Experimentally, Cu2ZnSnSe4 (tetragonal, I-4) has a band gap of 1.0 eV. When Cu2ZnSnSe4 (Fmm2) is calculated with HSE12, the theoretical band gap is 0.98 eV. When the neutral Zn_Cd defect in CdZn2SSe2 (I-4m2) (30-atom host supercell) is calculated with r2SCAN50, the theoretical widest gap near the Fermi level is 4.692 eV and the theoretical gap between filled and empty levels is 4.692 eV. We ran r2SCAN+SOC on the (100) surface of TiV2WN2 (Imm2) (3.9 Å film) and found that its density of states within about 0.2 eV of the Fermi level is 0.549 states/eV per atom. When Co6LiZnGa4 (I4/mmm) is calculated with PBEsol, the longitudinal speed of sound in a polycrystal is 5.872 km/s, the transverse speed of sound in a polycrystal is 3.271 km/s and the elastic Debye temperature is 484.1 K. We ran BEEF-vdW on a (100)-cut slab of Cr4Ru (≈10-Å-thick layer, film plane {210} in the underlying cubic frame, outermost Cr exchanged for Ta) (remark: doubtful) and found that its work function is 4.22 eV. When a (100) slab of Mg2Ag2In (P4/mbm) (film 11.3 angstroms in thickness) is calculated with HISS, the theoretical band gap is 0.00 eV. When ZrReSe4 (C2/m) is calculated with rVV10, the volume is 23.4 Å³/atom. When the Fe_Ni defect in PtNiCu2 (I4/mmm) (1-in-8 replacement) is calculated with vdW-DF-C09 (remark: doubtful: it includes the strain energy of another functional's geometry), the substitution energy is -0.12 eV. We ran HSE06 on a (100) slab of Y2NBi (P4/nmm) (film 9.0 angstroms in thickness) and found that its electron affinity is 2.71 eV. We ran PBEsol on FePt2 (P63/mmc) and found that its net moment is 1.28 μB/atom. We ran HSE06 on CaLa2O2 (I4/mmm) and found that its density of states within about 0.2 eV of the Fermi level is 0.595 states/eV per atom. When a (100) slab of CoSn2 (I4/mcm) (film 12.6 angstroms in thickness) is calculated with r2SCAN, the surface energy is 0.85 J/m2.